Calculated properties

According to HSEsol, Ca2Ga2O5 [Ima2] (+2% biaxial strain in the (001) plane, other dimensions held) has a calculated electronic band gap of 3.5 eV.

According to HSE06, MnFe5Al4 [No. 123] has a calculated electronic band gap of 0.0 eV.

According to PBE0, ordered Mg0.5Zn0.5Se0.25Te0.75 [No. 156] has a calculated electronic band gap of 3.0 eV.

According to B1WC, SO2 [No. 41] (+1.6% uniaxial strain along [100], other dimensions held) has a calculated electronic band gap of 4.4 eV.

At the r2SCAN level, Ni3In2Bi [No. 191] (+2.25% biaxial strain in the (0001) plane) shows a calculated electronic band gap of 0.0 eV.

At the PBE0@PBE level, HfSn3O8 [Cmmm] (-2.25% biaxial strain in the (100) plane, other dimensions held) shows a calculated electronic band gap of 4.9 eV.

According to HSE06, YbPo [No. 225] has a calculated electronic band gap of 1.3 eV.

At the TASK level, ordered MgSe0.125Te0.875 [No. 42] shows a calculated electronic band gap of 4.3 eV.